Compound & Space group & Case & Functional & Remark & Result \\
\hline
zinc-blende gallium(III) phosphide & - & Cd$_{\mathrm{Ga}}$-H$_{\mathrm{i}}$ complex, charge 0, C3v symmetry, local vibrational mode: the 3rd highest of 4, 2-fold degenerate, in a phonon gap & r²SCAN & less sure, as it changed much in a smaller cell & share of the mode's kinetic energy (on the defect's H) 0.27; share of the mode's kinetic energy (on a P 1.40 Å from the defect's H) 0.23; share of the mode's kinetic energy (on a nearby P) 0.05; share of the mode's kinetic energy (on a nearby Ga, the highest in share of 3 such) 0.04; share of the mode's kinetic energy (on a nearby Ga, the 2nd highest in share of 3 such) 0.04; share of the mode's kinetic energy (on a nearby Ga, the 3rd highest in share of 3 such) 0.04 \\
a-InGaZnO$_{4}$ (6.9 OH/nm²) & - & surface In atom (bonded to 4 O, and to C of the adsorbate; 1.3 Å below the adsorbate-free surface's top heavy atom) beside intact adsorbed MgCp2, coverage 0.86 per nm² & HSE06 ΔSCF on r²SCAN+rVV10 geometries & its lab check passed, but had no case like this; one small patch, and a learned potential made the glass; the surface is metastable, as it has a lower form; partly dissociated, with a bond stretched by over 18%; its calibration, in a metal, may not carry over; a bond of the surface opens & core-level In 3d5/2 binding energy (from the vacuum level of the adsorbate-free surface, calibrated to one measured line) 449.42 eV \\
freestanding (10$\bar{1}$0)-oriented α-Al$_{2}$O$_{3}$ (corundum structure, R$\bar{3}$c) film 12 cation layers thick & - & indexed on a 4.8 × 4.8 × 13.0 Å cell, with 2 × (O replaced by 2 F) on each face per 62 Å² cell & PBEsol on r²SCAN+rVV10 geometries & not checked against measurements & surface energy (mean of both faces, relative to the crystal and free HF and H2O at 0 K) 1.05 J/m²; energy relative to the bulk α (corundum, R-3c) phase and free HF and H2O at 0 K 167.5 meV per cation; energy change from the bare film (per O replaced by 2 F, taking up HF and giving off H2O, negative if favorable) -2.400 eV; magnitude of the difference between its faces' vacuum levels 0.69 eV \\
first transition state in the aqueous cleavage of the Si-N bond of Si(NHSiH3)3-NH2 (a cluster model of silicon nitride) by HF with acetic acid & - & 3 further explicit waters, etchant at 1 mol/L, its parts already together, associative path; at this point: Si-F forms & ωB97M-V/SMD//B3LYP-D4 & - & Si-N Wiberg bond order (bond to the leaving group) 0.55; intrinsic atomic orbital charge on the central Si 1.74 e; intrinsic atomic orbital charge on the leaving N -0.78 e; Si-F Wiberg bond order (forming bond) 0.21 \\
the reaction CCHCHCHCCHO* + O* → CCCHCHCCHO* + OH* on Mo(111) & - & - & optB88-vdW//rev-vdW-DF2 & not checked against measurements & reaction energy (each species adsorbed separately) -0.02 eV \\
4H-SiC(11$\bar{2}$0) with H on all other sites & - & reaction NH2* → NH* + H* (decomposition of an adsorbed fragment; the group's H moves to a surface C atom that is bonded to its site) at two bonded surface atoms (Si-NH2 and bare C), 1.07 nm² cell & RPBE//r²SCAN+rVV10 & not checked against measurements & reaction energy 0.41 eV \\
Si-N bond breaking by aqueous NH$_{4}$⁺/HF$_{2}$⁻ etchant in the Si nitride model cluster SiF$_{3}$-N(SiH$_{3}$)$_{2}$ & - & 3 further explicit waters, etchant at 1 mol/L, its parts already together, associative path & LC-ωPBE-D3(BJ)/SMD//B3LYP-D4 & this method missed its lab check; the change with temperature is unreliable; rough, as its top isn't a saddle; ωB97M-V's Si-N barriers are far below those from measured etch rates & log10 of the Eyring rate per bond in s⁻¹ (80 °C, 1 mol/L of preassociated etchant) 6.5 \\
amorphous In-Ga-Zn-O (In:Ga:Zn = 2:1:2) & - & O atom (bonded to 2 In and 2 Zn; 2.79 Å from the defect) at interstitial H (charge +1; as a hydroxyl; nearest metals Zn at 2.5 Å, Zn at 2.6 Å, In at 2.8 Å, Zn at 2.9 Å and Zn at 3.0 Å) & r²SCAN & not checked against measurements; a learned potential made the glass; without the cell's charged background, about 0.2 eV higher per unit of positive charge; with the core hole its sign may differ & initial-state O 1s binding-energy shift (relative to its element's mean in the defect-free film) 0.35 eV; initial-state O 1s binding-energy shift (relative to the same atom without the defect) 0.05 eV \\
transition state of the gas-phase reaction Si(CH3)3(N(CH3)2) + cyclo[OSiH2OSiH2] → Si(CH3)3(OSiH2OSiH2N(CH3)2) & - & singlet path; second reactant: a molecular model of a siloxane ring of two Si; surface modeled: silica & ωB97X-D3(BJ) & - & Si-N distance (forming bond) 1.84 Å; Si-N Mayer bond order (forming bond) 0.80 \\
B3 aluminium phosphide & - & point defect Mg$_{\mathrm{Al}}$, charge -1, no free-carrier scattering, 1e20 defects/cm³ & r²SCAN + T-matrix and Boltzmann transport & this method missed its lab check on dopants that give free carriers; the defect's scattering is probably a little low & lattice thermal conductivity at 300 K (free paths limited by boundaries to 20 nm) 12.2 W/(m K); lattice thermal conductivity at 300 K (free paths limited by boundaries to 100 nm) 27.4 W/(m K); lattice thermal conductivity at 300 K (free paths limited by boundaries to 1000 nm) 51.9 W/(m K) \\
amorphous SiO2 with 4.1 OH per nm² & - & reaction Mo(CO)6 → Mo(CO)5* + CO at a full inhibitor layer of butyl(dimethylamino)dimethylsilane (bound by SiMe2(nBu)(NMe2) + H* → SiC6H15* + C2H7N; 2.1 per nm²), less one molecule per cell,, 1.45 nm² cell & optB88-vdW//r²SCAN+rVV10 & not checked against measurements; one patch of a glass that a learned potential made; the slab has a lower form & transition-state energy (relative to the separated reactants) 0.55 eV; activation barrier (from the adsorbed state) 1.31 eV; shift of the transition-state energy by the inhibitor (inhibited less uninhibited surface, each at its best site) 0.40 eV; reaction energy (from the separated reactants to the adsorbed products) 0.15 eV; reaction energy (from the separated reactants to the separated products) 0.45 eV \\
hydroxylated monoclinic HfO2(-111), with 2.3 terminal OH and 2.3 bridging OH per nm² & - & surface O atom (bonded to 2 Hf, and to Hf of the adsorbate; 0.6 Å below the adsorbate-free surface's top heavy atom) beside intact adsorbed HfI4, coverage 0.76 per nm² & r²SCAN on r²SCAN+rVV10 geometries & at best metastable, as a reacted form is lower; a bond of the surface opens & Bader charge of O (ground state) -1.25 e; Bader charge of O (with the core hole, counting its charge) -0.77 e \\
[In(C$_{3}$H$_{6}$NO$_{3}$)(H$_{2}$O)$_{4}$]2+ cation in aqueous media & - & octahedral, singlet, ligand bound by 1 amine N and 1 carboxyl O, protonated at alcohol O; ligand, in any protonation state: L-serinate & B3LYP-D4/C-PCM with 12 explicit outer waters & - & mean bond length from In to the ligand's carboxyl O 2.195 Å; mean bond length from In to the ligand's amine N 2.270 Å; mean bond length from In to water 2.192 Å; number of hydrogen bonds donated to the outer waters 8; number of hydrogen bonds accepted from the outer waters 2 \\
aqueous B–O hydrolysis (cluster: B(OH)$_{2}$-OB(OH)$_{2}$, model for: B$_{2}$O$_{3}$, reagent: H2O, assisting species: H$_{3}$PO$_{4}$) & - & 3 further explicit waters, etchant at 1 mol/L, associative path & B3LYP-D4/C-PCM & this method missed its lab check & Gibbs energy rise at 25 °C (between the two points that set ωB97M-V's barrier) 37.2 kJ/mol \\
gas-phase dissociative ionization e⁻ + ZrMeF → ZrMe + F⁺ + 2 e⁻ & - & - & PBE0-D3(BJ)//ωB97X-D3(BJ) & not checked against measurements; a ground state's spin is unsure & thermochemical threshold energy at 0 K 24.14 eV \\
gas-phase dissociative electron attachment e⁻ + AlMe(NEt2) → Al(NEt2) + CH3⁻ & - & - & ωB97M-V//ωB97X-D3(BJ) & not checked against measurements & thermochemical threshold energy at 0 K 1.49 eV \\
a (100) superlattice of rutile TiO2 and HfO2 & - & 3 and 1 cation planes in turn, stress-free, space group P2, the ideal rutile cell's axes, single domain at 0 K and fixed strain & PBEsol & the same calculation in r2SCAN+rVV10 missed its lab check; the cell is polar, so this may be a frozen ferroelectric's response; undoped rutile TiO2 comes out much too soft & mean static permittivity 68.7; static permittivity normal to the layers 63.9; static permittivity along a 63.9; static permittivity along b 72.2; static permittivity along c 70.1 \\
gaseous Ir(NMe2)2⁺ & - & triplet, cation of: bis(dimethylamido)iridium & PBE0-D3(BJ)//ωB97X-D3(BJ) & the singlet is spin-contaminated, so the true gap is probably about twice this; a ground state's spin is unsure & electronic energy of the singlet relative to the triplet 0.09 eV \\
ZrF$_{4}$(100) in the β phase & - & reaction Zr* + 4 F* + 3 Zn(C2H5)2(g) → Zr vacancy + ZrF(C2H5)3(g) + 3 ZnF(C2H5)(g) at a top Zr atom (originally bonded to 6 F), 1.54 nm² cell & r²SCAN+rVV10 & this method missed its lab check on which materials etch & overall reaction energy per atom removed 7.09 eV \\
the aqueous cleavage of the Si-O bond of Si(OH)3-OGa(OH)2(H2O) (a cluster model of a silicate of Ga) by HF & - & 3 further explicit waters, etchant at 1 mol/L, associative path & LC-ωPBE-D3(BJ)/SMD//B3LYP-D4 & this method missed its lab check; the change with temperature is unreliable; the metal has fewer neighbors than in many solids, so may react far more easily than its film; the metal may hold too few waters; forms with a further bridge, which can be much lower, were left out & log10 of the Eyring rate per bond in s⁻¹ (80 °C, 1 mol/L of etchant) 4.8 \\
dissociation of gaseous SeS into Se and S atoms & - & - & ωB97M-V//ωB97X-D3(BJ) & not checked against measurements & bond dissociation energy at 0 K 3.75 eV \\
atomic F adsorbed on Al-terminated RuAl(100) & - & - & optB88-vdW//rev-vdW-DF2 & the same calculation in rev-vdW-DF2 missed its lab check on binding energies & harmonic free energy of adsorption at 10 Pa (200 °C) -4.97 eV; harmonic free energy of adsorption at 10 Pa (300 °C) -4.77 eV; harmonic free energy of adsorption at 10 Pa (400 °C) -4.56 eV \\
clean Ru(0001) surface & - & reaction Ru(EtCp)2 → C14H17Ru* + H* (by C-H scission; Ru(EtCp)2 = bis(ethylcyclopentadienyl)ruthenium) at a full inhibitor layer of butylphosphonic acid (bound by BuPO3H2 → PC4H10O3* + ½ H2; 5.7 per nm²), 1.57 nm² cell, gas at 10 Pa & transition-state theory on rev-vdW-DF2//r²SCAN+rVV10 & not checked against measurements; a structure isn't fully relaxed; a surface atom is drawn up, over an unknown barrier; from a constrained structure, not a true saddle; the final products' energy is unknown; the reference layer relaxed to a lower form; with estimated vibrations & log10 of the net rate per site in s⁻¹, ignoring competing reactions (150 °C) -90.1; log10 of the net rate per site in s⁻¹, ignoring competing reactions (250 °C) -73.2; log10 of the net rate per site in s⁻¹, ignoring competing reactions (350 °C) -61.7 \\
Cl⁻ production by DEA to gas-phase SiHClBr$_{2}$ with SiHBr$_{2}$ as the neutral fragment & - & - & ωB97M-V//ωB97X-D3(BJ) & not checked against measurements & thermochemical threshold energy at 0 K 1.09 eV \\
In and Y co-doped wurtzite AlN (12.5% and 12.5% of cation sites, respectively) & - & stress-free, one quasi-random Al36In6Y6N48 cell, single domain & r²SCAN & the same calculation in r2SCAN+rVV10 missed its lab check & piezoelectric constant d33 8.5 pm/V; piezoelectric constant d31 -3.7 pm/V; piezoelectric constant d15 -4.2 pm/V; piezoelectric constant d33,f of a clamped film (along c) 5.66 pm/V \\
bixbyite In2O3 & Ia-3 & F on O's site next to Ga on In's site, charge +1, on the In site with 6 O at 2.13 to 2.23 Å & r²SCAN & - & Bader charge of O (mean over 2 atoms 2.0 Å from the defect's centre) -1.29 e; Bader charge of O (one atom 2.1 Å from the defect's centre) -1.29 e; Bader charge of In (mean over 2 atoms 2.6 Å from the defect's centre) 1.96 e; Bader charge of In (one atom 2.7 Å from the defect's centre) 1.95 e; Bader charge of O (one atom 2.8 Å from the defect's centre) -1.29 e; Bader charge of O (one atom 3.2 Å from the defect's centre) -1.30 e \\
amorphous In-Ga-Zn-O (In:Ga:Zn = 1:2:1) & - & In atom (neighbours O at 2.08, 2.11, 2.12, 2.16 and 2.17 Å; nearest metal Ga at 3.16 Å; 4.88 Å from the defect) at an O vacancy holding one H (charge 0; as H on metal; the missing O was bonded to 1 In and 2 Zn; nearest metals Zn at 1.8 Å, Zn at 1.8 Å, In at 2.6 Å, Ga at 3.3 Å and Ga at 3.7 Å) & LAK on r²SCAN geometries & a learned potential made the glass; this form is never the stable one in HSE06 & net s spin on the atom (in its PAW sphere) 0.002 electrons; net p spin on the atom (in its PAW sphere) 0.002 electrons; net d spin on the atom (in its PAW sphere) 0.001 electrons \\
amorphous Si$_{2}$N$_{2}$O surface bearing 1.7 NH$_{2}$ groups, 3.4 OH groups and 3.4 NH groups per square nanometer & - & etch step (*O)SiF3 + HF(g) → *OH + SiF4(g) (HF breaking the last Si-O back bond; once the site has reacted with 2 HF; the site also has a dative bond to *NH2), at the Si that starts bonded to F at 1.64, F at 1.64, F at 1.67, N at 1.75 and O at 1.77 Å, whose 1.77 Å bond breaks, 1.18 nm² cell & r²SCAN+rVV10 & one patch of a glass that a learned potential made; one site of one small amorphous model; the reference surface relaxed to a lower form; the surface is metastable, as it has a lower form & zero-point correction to the adsorption energy before reaction 0.08 eV \\
pre-reaction complex in the gas-phase reaction of Al(CH$_{3}$)$_{3}$ with Si(NH$_{2}$)(OSiH$_{3}$)$_{3}$ to give Al(NHSi(OSiH$_{3}$)$_{3}$)(CH$_{3}$)$_{2}$ and CH$_{4}$ & - & singlet; second reactant: a molecular model of an amino group on oxide; surface modeled: silicon oxynitride & ωB97X-D3(BJ) & - & Al-C distance (bond that the reaction breaks) 1.98 Å; Al-C Mayer bond order (bond that the reaction breaks) 1.05; H-N distance (bond that the reaction breaks) 1.02 Å; H-N Mayer bond order (bond that the reaction breaks) 0.89; Al-N distance (bond that the reaction forms) 2.09 Å; Al-N Mayer bond order (bond that the reaction forms) 0.48 \\
HBr adsorbed on clean Si(100)-p(2×2) with tilted dimers, 5.1 molecules nm⁻² & - & 1.18 nm² cell & HSE06//r²SCAN+rVV10 & a rebuilt layer, which a real surface needn't reach; r2SCAN+rVV10 missed its lab check on level shifts & highest occupied level of the slab (relative to vacuum) -6.18 eV; lowest unoccupied level of the slab (relative to vacuum) -4.34 eV \\
perovskite-phase CaHfO$_{3}$ & - & (001) film at +3% biaxial strain, space group P21/m, pseudocubic axes a ≤ b & PBEsol & not checked against measurements & lattice constant a 4.094 Å; lattice constant b 4.094 Å; lattice constant c 3.912 Å; volume per formula unit 65.52 Å³; mean bond angle at the anions that join octahedra 147.0 degrees; largest deviation of a cell angle from 90° 1.9 degrees \\
Al$_{3}$Y & P6$_{3}$/mmc, #194 & migration of a lattice Y atom into a neighboring V_Y site, 4.29 Å jump with fractional vector 0.33, 0.67, 0.5 & LAK + a wind-force scattering model & the same calculation in r2SCAN missed its lab check; may depend on the cell's size; its sign is often wrong in transition metals & electron-wind coefficient K, the wind's effective charge times the resistivity (negative if pushed along the electron flow) (current along the jump) -256 μΩ cm \\